First-principles data

formula  symmetry  theory  remark  mixing enthalpy with respect to Pm-3n W3Au and Pm-3n Ta3Au [meV atom⁻¹]
Au1 Ta2 W1  #40  OFR2  doubtful: it includes the strain energy of another functional's geometry  -6.413